Relaxed structures from a DFT study of the reaction B(C2H5)3(g) → B(C2H5)2* + C2H5* (dissociative adsorption; B(C2H5)2 goes to the N atom and C2H5 to the Al atom) at two bonded surface atoms (bare Al and bare N) on clean AlN(10-10)

They can include metastable forms, forms that only their symmetry keeps from distorting, and reference structures, such as a clean host or a free molecule. Many lattices were held, and may come from another functional. Learned potentials proposed many of the starting structures, and made any amorphous part.

A slab (48 Al, 1 B, 6 C, 31 H and 48 N atoms), relaxed in r2SCAN+rVV10 with the first 48 atoms held:
134
Lattice="12.4152 0 0 0 9.9456 0 0 0 25" pbc="T T F"
H 0 4.48 6
H 3.104 4.48 6
H 6.208 4.48 6
H 9.311 4.48 6
H 0 9.453 6
H 3.104 9.453 6
H 6.208 9.453 6
H 9.311 9.453 6
H 0 2.213 6.542
H 3.104 2.213 6.542
H 6.208 2.213 6.542
H 9.311 2.213 6.542
H 0 7.186 6.542
H 3.104 7.186 6.542
H 6.208 7.186 6.542
H 9.311 7.186 6.542
Al 0 0 7.501
Al 3.104 0 7.501
Al 6.208 0 7.501
Al 9.311 0 7.501
N 0 1.898 7.501
N 3.104 1.898 7.501
N 6.208 1.898 7.501
N 9.311 1.898 7.501
Al 0 4.973 7.501
Al 3.104 4.973 7.501
Al 6.208 4.973 7.501
Al 9.311 4.973 7.501
N 0 6.871 7.501
N 3.104 6.871 7.501
N 6.208 6.871 7.501
N 9.311 6.871 7.501
Al 1.552 2.486 8.397
Al 4.656 2.486 8.397
Al 7.76 2.486 8.397
Al 10.863 2.486 8.397
N 1.552 4.385 8.397
N 4.656 4.385 8.397
N 7.76 4.385 8.397
N 10.863 4.385 8.397
Al 1.552 7.459 8.397
Al 4.656 7.459 8.397
Al 7.76 7.459 8.397
Al 10.863 7.459 8.397
N 1.552 9.357 8.397
N 4.656 9.357 8.397
N 7.76 9.357 8.397
N 10.863 9.357 8.397
N 1.563 1.878 10.186
N 4.656 1.87 10.171
N 7.757 1.875 10.173
N 10.861 1.873 10.181
Al 1.558 4.932 10.199
Al 4.654 4.94 10.185
Al 7.753 4.932 10.197
Al 10.86 4.935 10.188
N 1.56 6.844 10.181
N 4.652 6.844 10.173
N 7.754 6.842 10.178
N 10.863 6.846 10.174
Al 1.555 9.912 10.197
Al 4.656 9.91 10.192
Al 7.759 9.912 10.192
Al 10.863 9.91 10.196
Al 0.002 2.478 11.044
Al 6.198 7.447 11.047
Al 0.002 7.453 11.037
Al 9.309 7.453 11.037
Al 3.125 2.467 11.072
Al 6.201 2.472 11.052
Al 9.302 2.474 11.054
N 3.124 4.359 11.098
N 6.186 4.363 11.09
N 9.311 4.36 11.073
N 12.411 4.362 11.071
Al 3.113 7.457 11.054
N 0.001 9.338 11.086
N 3.106 9.341 11.089
N 6.208 9.329 11.074
N 9.31 9.337 11.086
N 6.214 1.853 12.839
N 0.003 1.845 12.881
N 9.303 1.846 12.894
N 3.128 1.857 12.911
Al 3.092 4.921 12.933
Al 6.213 4.917 12.926
Al 9.306 4.917 12.932
Al 12.401 4.924 12.93
N 3.122 6.821 12.887
N 6.191 6.814 12.877
N 9.312 6.819 12.865
N 12.413 6.823 12.866
Al 6.207 9.896 12.923
Al 0.001 9.891 12.959
Al 3.11 9.898 12.958
Al 9.309 9.892 12.957
Al 1.559 2.591 13.516
Al 10.861 2.588 13.513
Al 1.555 7.557 13.504
Al 7.754 7.552 13.497
Al 10.861 7.561 13.508
Al 7.743 2.572 13.572
Al 4.666 7.567 13.6
Al 4.702 2.475 13.692
N 1.538 4.346 13.669
N 7.756 4.341 13.68
N 10.857 4.34 13.714
N 1.556 9.305 13.724
N 4.666 9.333 13.729
N 7.751 9.301 13.719
N 10.862 9.31 13.728
N 4.642 4.317 13.808
H 7.253 1.281 15.226
H 4.288 6.536 15.28
H 4.9 1.36 15.407
B 4.705 4.049 15.406
H 6.682 5.111 15.64
C 5.359 2.335 15.73
H 7.445 3.026 15.788
H 2.616 4.814 15.832
C 6.874 2.091 15.887
H 2.677 3.101 15.862
H 5.798 7.332 15.908
C 5.702 5.106 16.127
C 5.085 6.512 16.066
C 3.259 3.993 16.168
H 4.925 2.377 16.728
H 7.13 1.697 16.875
H 4.513 6.78 16.958
H 5.876 4.856 17.181
C 3.299 4.006 17.699
H 3.902 3.195 18.124
H 2.298 3.91 18.128
H 3.724 4.941 18.078

A slab (48 Al, 1 B, 6 C, 31 H and 48 N atoms), relaxed in r2SCAN+rVV10 with the first 48 atoms held:
134
Lattice="12.4152 0 0 0 9.9456 0 0 0 25" pbc="T T F"
H 0 4.48 6
H 3.104 4.48 6
H 6.208 4.48 6
H 9.311 4.48 6
H 0 9.453 6
H 3.104 9.453 6
H 6.208 9.453 6
H 9.311 9.453 6
H 0 2.213 6.542
H 3.104 2.213 6.542
H 6.208 2.213 6.542
H 9.311 2.213 6.542
H 0 7.186 6.542
H 3.104 7.186 6.542
H 6.208 7.186 6.542
H 9.311 7.186 6.542
Al 0 0 7.501
Al 3.104 0 7.501
Al 6.208 0 7.501
Al 9.311 0 7.501
N 0 1.898 7.501
N 3.104 1.898 7.501
N 6.208 1.898 7.501
N 9.311 1.898 7.501
Al 0 4.973 7.501
Al 3.104 4.973 7.501
Al 6.208 4.973 7.501
Al 9.311 4.973 7.501
N 0 6.871 7.501
N 3.104 6.871 7.501
N 6.208 6.871 7.501
N 9.311 6.871 7.501
Al 1.552 2.486 8.397
Al 4.656 2.486 8.397
Al 7.76 2.486 8.397
Al 10.863 2.486 8.397
N 1.552 4.385 8.397
N 4.656 4.385 8.397
N 7.76 4.385 8.397
N 10.863 4.385 8.397
Al 1.552 7.459 8.397
Al 4.656 7.459 8.397
Al 7.76 7.459 8.397
Al 10.863 7.459 8.397
N 1.552 9.357 8.397
N 4.656 9.357 8.397
N 7.76 9.357 8.397
N 10.863 9.357 8.397
N 1.565 1.882 10.19
N 4.656 1.872 10.168
N 7.755 1.879 10.173
N 10.858 1.874 10.182
Al 1.558 4.928 10.199
Al 4.655 4.941 10.184
Al 7.755 4.93 10.197
Al 10.86 4.932 10.192
N 1.56 6.841 10.182
N 4.651 6.846 10.173
N 7.756 6.84 10.176
N 10.864 6.843 10.175
Al 1.551 9.916 10.193
Al 4.656 9.914 10.189
Al 7.762 9.917 10.188
Al 10.862 9.911 10.196
Al 0 2.476 11.044
Al 0.001 7.451 11.038
Al 3.11 7.46 11.048
Al 6.202 7.453 11.038
Al 9.31 7.452 11.036
Al 3.136 2.463 11.086
Al 6.196 2.472 11.064
Al 9.297 2.473 11.061
N 0 4.361 11.079
N 3.128 4.358 11.104
N 6.184 4.366 11.093
N 9.309 4.359 11.08
N 0 9.335 11.084
N 3.099 9.343 11.077
N 6.213 9.333 11.061
N 9.311 9.337 11.084
N 6.204 1.883 12.838
N 9.297 1.846 12.902
N 12.411 1.843 12.879
N 3.137 1.88 12.919
Al 3.078 4.906 12.925
Al 6.234 4.913 12.917
Al 9.305 4.912 12.943
Al 12.405 4.919 12.941
N 0.002 6.819 12.87
N 3.124 6.806 12.891
N 6.19 6.809 12.868
N 9.311 6.815 12.866
Al 3.105 9.921 12.939
Al 6.21 9.925 12.904
Al 9.307 9.892 12.956
Al 12.412 9.889 12.956
Al 1.556 2.58 13.506
Al 10.857 2.586 13.517
Al 1.559 7.561 13.501
Al 4.667 7.601 13.538
Al 7.752 7.554 13.487
Al 10.861 7.556 13.509
Al 7.731 2.562 13.599
N 1.541 4.334 13.696
N 7.758 4.337 13.702
N 10.859 4.338 13.721
N 1.559 9.309 13.713
N 4.662 9.347 13.658
N 7.744 9.3 13.705
N 10.86 9.305 13.727
Al 4.708 2.382 13.874
N 4.654 4.363 13.874
H 7.297 1.165 15.239
B 4.611 4.727 15.295
H 6.692 5.6 15.42
H 4.24 7.199 15.532
C 5.258 1.85 15.728
H 7.185 2.927 15.759
H 5.885 7.838 15.818
H 4.929 0.816 15.881
C 6.788 1.905 15.898
H 2.825 3.55 15.934
H 2.577 5.232 15.934
C 5.75 5.61 15.976
C 5.188 7.043 16.102
C 3.331 4.48 16.216
H 4.813 2.431 16.54
H 7.142 1.608 16.894
H 5.983 5.238 16.979
H 4.846 7.282 17.113
C 3.531 4.516 17.732
H 4.263 3.774 18.066
H 3.885 5.491 18.076
H 2.596 4.31 18.261

A slab (48 Al, 1 B, 6 C, 31 H and 48 N atoms), relaxed in r2SCAN+rVV10 with the first 48 atoms held:
134
Lattice="12.4152 0 0 0 9.9456 0 0 0 25" pbc="T T F"
H 0 4.48 6
H 3.104 4.48 6
H 6.208 4.48 6
H 9.311 4.48 6
H 0 9.453 6
H 3.104 9.453 6
H 6.208 9.453 6
H 9.311 9.453 6
H 0 2.213 6.542
H 3.104 2.213 6.542
H 6.208 2.213 6.542
H 9.311 2.213 6.542
H 0 7.186 6.542
H 3.104 7.186 6.542
H 6.208 7.186 6.542
H 9.311 7.186 6.542
Al 0 0 7.501
Al 3.104 0 7.501
Al 6.208 0 7.501
Al 9.311 0 7.501
N 0 1.898 7.501
N 3.104 1.898 7.501
N 6.208 1.898 7.501
N 9.311 1.898 7.501
Al 0 4.973 7.501
Al 3.104 4.973 7.501
Al 6.208 4.973 7.501
Al 9.311 4.973 7.501
N 0 6.871 7.501
N 3.104 6.871 7.501
N 6.208 6.871 7.501
N 9.311 6.871 7.501
Al 1.552 2.486 8.397
Al 4.656 2.486 8.397
Al 7.76 2.486 8.397
Al 10.863 2.486 8.397
N 1.552 4.385 8.397
N 4.656 4.385 8.397
N 7.76 4.385 8.397
N 10.863 4.385 8.397
Al 1.552 7.459 8.397
Al 4.656 7.459 8.397
Al 7.76 7.459 8.397
Al 10.863 7.459 8.397
N 1.552 9.357 8.397
N 4.656 9.357 8.397
N 7.76 9.357 8.397
N 10.863 9.357 8.397
N 1.563 1.878 10.187
N 4.656 1.87 10.171
N 7.757 1.875 10.173
N 10.861 1.873 10.181
Al 1.558 4.932 10.199
Al 4.654 4.939 10.185
Al 7.753 4.932 10.197
Al 10.86 4.935 10.188
N 1.56 6.844 10.181
N 4.652 6.845 10.173
N 7.754 6.842 10.178
N 10.863 6.846 10.174
Al 1.555 9.913 10.197
Al 4.656 9.911 10.192
Al 7.759 9.912 10.192
Al 10.863 9.91 10.196
Al 0.003 2.478 11.044
Al 6.198 7.447 11.047
Al 0.002 7.454 11.037
Al 9.309 7.452 11.037
Al 3.125 2.467 11.073
Al 6.201 2.472 11.052
Al 9.302 2.475 11.053
N 3.124 4.359 11.098
N 6.186 4.363 11.09
N 9.311 4.36 11.073
N 12.412 4.362 11.071
Al 3.113 7.458 11.054
N 0.001 9.338 11.086
N 3.106 9.341 11.09
N 6.208 9.329 11.074
N 9.31 9.337 11.085
N 6.214 1.853 12.84
N 0.004 1.846 12.881
N 9.303 1.846 12.894
N 3.13 1.858 12.914
Al 3.092 4.922 12.933
Al 6.212 4.917 12.927
Al 9.306 4.917 12.932
Al 12.402 4.924 12.929
N 3.122 6.821 12.886
N 6.191 6.814 12.877
N 9.312 6.818 12.865
N 12.413 6.823 12.866
Al 6.207 9.896 12.922
Al 0.002 9.891 12.959
Al 3.111 9.899 12.959
Al 9.309 9.893 12.956
Al 1.559 2.591 13.517
Al 10.862 2.589 13.512
Al 1.555 7.557 13.505
Al 7.755 7.551 13.497
Al 10.861 7.561 13.508
Al 7.744 2.572 13.572
Al 4.666 7.568 13.597
Al 4.704 2.475 13.697
N 1.538 4.346 13.669
N 7.756 4.341 13.679
N 10.857 4.341 13.713
N 1.557 9.306 13.726
N 4.666 9.333 13.727
N 7.751 9.301 13.718
N 10.862 9.31 13.728
N 4.641 4.319 13.81
H 7.253 1.275 15.225
H 4.276 6.542 15.283
H 4.898 1.36 15.433
B 4.704 4.058 15.406
H 6.679 5.127 15.634
C 5.365 2.336 15.736
H 7.454 3.017 15.796
H 2.611 4.813 15.83
C 6.878 2.084 15.89
H 2.683 3.099 15.868
H 5.784 7.345 15.909
C 5.7 5.118 16.124
C 5.074 6.521 16.066
C 3.259 3.997 16.171
H 4.94 2.402 16.737
H 7.135 1.685 16.876
H 4.501 6.784 16.959
H 5.881 4.87 17.178
C 3.299 4.019 17.702
H 3.905 3.211 18.13
H 2.298 3.921 18.132
H 3.721 4.955 18.077

A slab (48 Al, 1 B, 6 C, 31 H and 48 N atoms), relaxed in r2SCAN+rVV10 with the first 48 atoms held:
134
Lattice="12.4152 0 0 0 9.9456 0 0 0 25" pbc="T T F"
H 0 4.48 6
H 3.104 4.48 6
H 6.208 4.48 6
H 9.311 4.48 6
H 0 9.453 6
H 3.104 9.453 6
H 6.208 9.453 6
H 9.311 9.453 6
H 0 2.213 6.542
H 3.104 2.213 6.542
H 6.208 2.213 6.542
H 9.311 2.213 6.542
H 0 7.186 6.542
H 3.104 7.186 6.542
H 6.208 7.186 6.542
H 9.311 7.186 6.542
Al 0 0 7.501
Al 3.104 0 7.501
Al 6.208 0 7.501
Al 9.311 0 7.501
N 0 1.898 7.501
N 3.104 1.898 7.501
N 6.208 1.898 7.501
N 9.311 1.898 7.501
Al 0 4.973 7.501
Al 3.104 4.973 7.501
Al 6.208 4.973 7.501
Al 9.311 4.973 7.501
N 0 6.871 7.501
N 3.104 6.871 7.501
N 6.208 6.871 7.501
N 9.311 6.871 7.501
Al 1.552 2.486 8.397
Al 4.656 2.486 8.397
Al 7.76 2.486 8.397
Al 10.863 2.486 8.397
N 1.552 4.385 8.397
N 4.656 4.385 8.397
N 7.76 4.385 8.397
N 10.863 4.385 8.397
Al 1.552 7.459 8.397
Al 4.656 7.459 8.397
Al 7.76 7.459 8.397
Al 10.863 7.459 8.397
N 1.552 9.357 8.397
N 4.656 9.357 8.397
N 7.76 9.357 8.397
N 10.863 9.357 8.397
N 1.56 1.877 10.181
N 4.655 1.87 10.169
N 7.76 1.875 10.173
N 10.87 1.873 10.181
Al 1.556 4.932 10.198
Al 4.656 4.94 10.186
Al 7.751 4.934 10.201
Al 10.859 4.935 10.19
N 1.558 6.845 10.18
N 4.655 6.844 10.173
N 7.751 6.842 10.181
N 10.861 6.846 10.175
Al 1.554 9.913 10.195
Al 4.656 9.909 10.192
Al 7.759 9.908 10.194
Al 10.865 9.91 10.197
Al 6.199 2.473 11.038
Al 9.315 2.476 11.04
Al 9.307 7.45 11.04
Al 0 7.457 11.036
Al 3.113 7.457 11.05
Al 0.012 2.477 11.057
Al 3.115 2.469 11.065
N 3.125 4.36 11.089
N 6.187 4.364 11.106
N 9.307 4.362 11.082
N 12.409 4.361 11.068
Al 6.196 7.445 11.056
N 0.002 9.342 11.088
N 3.105 9.339 11.083
N 6.209 9.327 11.078
N 9.311 9.334 11.086
N 6.215 1.85 12.832
N 9.32 1.844 12.873
N 0.02 1.852 12.901
N 3.116 1.855 12.887
Al 3.091 4.926 12.923
Al 9.307 4.917 12.949
Al 12.406 4.925 12.922
N 3.127 6.826 12.876
N 6.188 6.813 12.897
N 9.306 6.818 12.875
N 12.408 6.825 12.861
Al 3.106 9.898 12.947
Al 6.209 9.896 12.931
Al 6.201 4.914 12.958
Al 0.007 9.895 12.965
Al 9.314 9.891 12.955
Al 7.758 2.575 13.496
Al 10.871 2.589 13.515
Al 1.555 7.55 13.497
Al 7.752 7.559 13.508
Al 10.861 7.563 13.509
Al 4.684 2.476 13.639
Al 1.572 2.598 13.582
Al 4.658 7.577 13.614
N 7.754 4.327 13.712
N 10.862 4.341 13.718
N 1.543 4.365 13.653
N 1.56 9.298 13.725
N 4.662 9.346 13.726
N 7.755 9.31 13.72
N 10.864 9.311 13.729
N 4.623 4.297 13.819
H 4.102 6.559 15.206
H 5.076 1.553 15.307
H 2.537 2.005 15.416
H 6.458 2.621 15.52
B 4.626 4.042 15.469
H 6.528 5.233 15.669
C 5.388 2.532 15.783
H 2.562 4.879 15.866
H 5.562 7.442 15.869
H 1.181 3.066 15.971
C 4.873 6.596 16.013
C 2.228 2.784 16.149
C 5.538 5.22 16.14
C 3.151 4.022 16.205
H 4.256 6.869 16.873
H 2.222 2.205 17.078
H 5.716 5.041 17.208
C 5.324 2.158 17.269
H 3.353 4.205 17.27
H 5.926 1.271 17.48
H 4.302 1.955 17.587
H 5.704 2.98 17.877

A slab (48 Al, 1 B, 6 C, 31 H and 48 N atoms), relaxed in r2SCAN+rVV10 with the first 48 atoms held:
134
Lattice="12.4152 0 0 0 9.9456 0 0 0 25" pbc="T T F"
H 0 4.48 6
H 3.104 4.48 6
H 6.208 4.48 6
H 9.311 4.48 6
H 0 9.453 6
H 3.104 9.453 6
H 6.208 9.453 6
H 9.311 9.453 6
H 0 2.213 6.542
H 3.104 2.213 6.542
H 6.208 2.213 6.542
H 9.311 2.213 6.542
H 0 7.186 6.542
H 3.104 7.186 6.542
H 6.208 7.186 6.542
H 9.311 7.186 6.542
Al 0 0 7.501
Al 3.104 0 7.501
Al 6.208 0 7.501
Al 9.311 0 7.501
N 0 1.898 7.501
N 3.104 1.898 7.501
N 6.208 1.898 7.501
N 9.311 1.898 7.501
Al 0 4.973 7.501
Al 3.104 4.973 7.501
Al 6.208 4.973 7.501
Al 9.311 4.973 7.501
N 0 6.871 7.501
N 3.104 6.871 7.501
N 6.208 6.871 7.501
N 9.311 6.871 7.501
Al 1.552 2.486 8.397
Al 4.656 2.486 8.397
Al 7.76 2.486 8.397
Al 10.863 2.486 8.397
N 1.552 4.385 8.397
N 4.656 4.385 8.397
N 7.76 4.385 8.397
N 10.863 4.385 8.397
Al 1.552 7.459 8.397
Al 4.656 7.459 8.397
Al 7.76 7.459 8.397
Al 10.863 7.459 8.397
N 1.552 9.357 8.397
N 4.656 9.357 8.397
N 7.76 9.357 8.397
N 10.863 9.357 8.397
N 1.557 1.877 10.179
N 4.657 1.87 10.171
N 7.753 1.876 10.182
N 10.865 1.869 10.174
Al 1.559 4.935 10.198
Al 4.656 4.945 10.185
Al 7.756 4.935 10.195
Al 10.868 4.939 10.19
N 1.554 6.844 10.175
N 4.657 6.85 10.172
N 7.75 6.843 10.18
N 10.859 6.847 10.181
Al 1.552 9.911 10.195
Al 4.657 9.909 10.194
Al 7.757 9.908 10.198
Al 10.861 9.903 10.197
Al 0.001 2.478 11.039
Al 9.313 2.477 11.038
Al 0.001 7.449 11.044
Al 3.108 7.463 11.04
Al 3.117 2.467 11.052
Al 6.194 2.467 11.057
N 0.005 4.363 11.083
N 3.124 4.356 11.098
N 6.19 4.357 11.086
N 9.318 4.362 11.07
Al 9.299 7.448 11.056
Al 6.202 7.462 11.06
N 0.001 9.334 11.084
N 3.104 9.347 11.084
N 6.205 9.345 11.089
N 9.309 9.331 11.084
N 3.1 6.826 12.844
N 0.001 1.843 12.871
N 9.318 1.832 12.864
N 3.123 1.866 12.882
N 6.181 1.855 12.896
Al 3.098 4.939 12.929
Al 6.235 4.94 12.91
Al 9.324 4.918 12.931
N 0.001 6.819 12.881
N 6.191 6.829 12.877
N 9.296 6.82 12.893
Al 0.004 4.919 12.952
Al 3.113 9.899 12.957
Al 6.199 9.887 12.964
Al 9.304 9.878 12.955
Al 12.414 9.889 12.954
Al 1.554 2.58 13.502
Al 7.762 2.564 13.489
Al 10.863 2.58 13.509
Al 1.559 7.567 13.511
Al 10.858 7.557 13.519
Al 4.649 2.56 13.649
N 7.771 4.309 13.648
Al 4.634 7.545 13.585
Al 7.736 7.545 13.594
N 1.563 4.33 13.71
N 10.867 4.331 13.717
N 1.555 9.318 13.721
N 4.65 9.31 13.736
N 7.753 9.31 13.73
N 10.863 9.307 13.724
N 4.686 4.39 13.803
H 7.605 6.084 15.186
H 2.75 5.745 15.374
H 4.197 6.773 15.414
H 4.711 2.217 15.494
B 4.72 4.577 15.457
H 3.102 2.972 15.682
C 3.734 5.836 15.856
H 6.27 7.06 15.95
C 4.156 3.094 15.989
H 6.889 4.046 16.019
C 6.923 6.182 16.057
C 6.165 4.85 16.202
H 7.577 6.389 16.91
H 5.919 4.77 17.27
C 3.521 6.186 17.327
C 4.285 2.684 17.458
H 2.973 7.124 17.454
H 3.853 1.699 17.651
H 5.33 2.663 17.769
H 2.931 5.403 17.813
H 4.463 6.275 17.872
H 3.769 3.41 18.09
